First-principles data

Q: What does r2SCAN+rVV10 give for AlSiPS (space group #156)?
A: The Pugh's ratio B/G is 1.63, the longitudinal sound velocity is 5.42 km/s, the sound velocity v_T (shear mode) is 3.14 km/s, the average acoustic velocity is 3.49 km/s, the Debye temperature θ_D is 374 K and the minimum lattice thermal conductivity is 0.85 W/m·K.

Task: estimate the r2SCAN+rVV10 result for GeSbTe (space group #52).
Answer: elastic modulus c44 7.8 GPa, elastic modulus c55 8.5 GPa and elastic modulus c66 31.2 GPa

Q: What does DFT-HSE06 give for V3SI3Br4 (space group #8)?
A: The largest absolute integrated magnetization in any V atomic sphere is 1.86 Bohr magnetons.

Task: estimate the DFT-r2SCAN result for LaRu2C2 (space group #70).
Answer: electric field gradient V_zz at La 4.11 ×10²¹ V/m², asymmetry parameter of the electric field gradient at La 0.28, La quadrupolar coupling magnitude 20.5 MHz, maximum lanthanum nuclear quadrupole resonance (NQR) frequency 4.35 MHz, electric field gradient V_zz at Ru -4.63 ×10²¹ V/m² and asymmetry parameter of the electric field gradient at Ru 0.70

Task: estimate the r2SCAN shifted to the HSE06 gap result for Ag2ScAlO4 (space group P-3m1).
Answer: n_⊥c (λ = 589 nm) 2.31 and n (E ∥ c, λ = 589 nm) 2.21

Q: What does DFT-r2SCAN give for the 193Ir Mössbauer spectrum of YSc3Ir2 (space group #26)?
A: The average Mössbauer isomer shift (IS) referenced to iridium metal is 2.59 mm/s.

Task: estimate the DFT-r2SCAN result for Ba2Ag6InAl (space group #12).
Answer: elastic modulus c46 -5.4 GPa

Task: estimate the DFT-r2SCAN result for VCrNi14 (space group #123).
Answer: V 3d electron count per atom (filled states) 3.9, centre of gravity of the occupied V 3d states with respect to the Fermi energy -2.83 eV, Cr 3d electron count per atom (filled states) 5.1, centre of gravity of the occupied Cr 3d states with respect to the Fermi energy -2.30 eV, Ni 3d electron count per atom (filled states) 8.8 and centre of gravity of the occupied Ni 3d states with respect to the Fermi energy -2.26 eV

Task: estimate the DFT-r2SCAN result for Sr3GaN3 (space group #160).
Answer: energy above the ground-state hull 112 meV per atom, energy of cohesion 3.92 eV/atom and density 4.47 g/cm3
Experimentally, Sr3GaN3 (hexagonal, P63/m) has a density of 4.616 g/cm³ (235 K, calculated from X-ray cell).

Q: What does r2SCAN + spin-orbit coupling give for KTlI2 (space group #166)?
A: The SOC-induced valence-band spin splitting is 0.00 meV, the coefficient α of the SOC-induced valence-band spin splitting is 0.00 eV Å, the spin-splitting energy ΔE (CB) is 0.00 meV and the conduction-band spin-splitting coefficient α is 0.00 eV Å.

Q: What does DFT-r2SCAN give for V5Ge2Si (space group I4/mcm)?
A: The (ρλ)_max (worst transport axis) is 51.8 ×10⁻¹⁶ Ω m².

Task: estimate the DFT-r2SCAN result for LiNbO3 (space group Pbcm).
Answer: electron mass parallel to the c-axis 0.51 m_0, electron effective mass along [010] 0.99 m_0 and electron effective mass along the a axis 1.2 m_0